Simulation summary

| compound | space group | method | remark | result |
|---|---|---|---|---|
| CoBaLiGe | No. 11 | GGA-PBE | - | ρ 4.89 g/cm3; formation energy ΔE_cp relative to the most competing phases 100 meV per atom; E_coh 3.32 eV atom⁻¹; density of states at the Fermi level 0.55 per eV per atom |
| Al42Ga5In1N48 doped with oxygen | - | VASP (PBEsol, Makov-Payne) | - | (+/−) transition level depth -0.219 eV; photoionisation energy 0.804 eV |
| Cs2Mg2W3O12 | P213 | r²SCAN+rVV10 | - | magnetic moment 0.00 μ_B/atom |
| RbInBr2 | I41/amd | r²SCAN+rVV10 | - | calculated VBM–CBM gap 2.57 eV |
| PdRuY2 | No. 225 | r²SCAN | - | ΔH_f -0.62 eV atom⁻¹ |
| WSe2: monolayer WSe2 with 2 Nb added, and 1 Se and 2 W removed, structure d4ef4f | - | r²SCAN | - | energy referenced to the starting point -3.59 eV |
| PtTh (110) surface | No. 221 | GGA-PBE | perhaps lowered by a distortion | surface energy per unit area 0.83 J m⁻² |
| CuInSe2, doped with 10^18 cm⁻³ Zn, grown at 900 °C with anion share 1 and copper share 1 | - | VASP (PBEsol with hybrid band edges) | a lower limit | log₁₀(solubility/cm⁻³) 21.50 |
| ThBi2O4Cl2 | No. 139 | r²SCAN+D4 | - | ρ 8.35 g/cm3; formation energy ΔE_cp relative to the most competing phases 36 meV per atom |
| LiRbO | No. 129 | r²SCAN+rVV10 | - | ΔH_f -1.55 eV atom⁻¹ |
| BiPdCa | No. 216 | r²SCAN+rVV10 | - | mean atomic volume 25.2 A^3/atom |
| Ag3Cs3I2Br4 | No. 119 | r²SCAN+rVV10 | - | ΔH_f -1.17 eV atom⁻¹ |
| Sn3CuOs2Nb3 (010) surface | No. 9 | r²SCAN | - | surface energy per unit area 1.96 J m⁻² |
| In2Rh (011) surface | No. 70 | r²SCAN | - | surface energy per unit area 0.86 J m⁻² |
| AlLaGe (110) surface | No. 109 | r²SCAN | - | electron work function 3.51 eV |
| SrAuSi | I-4m2 | r²SCAN | - | mean atomic volume 24.4 A^3/atom |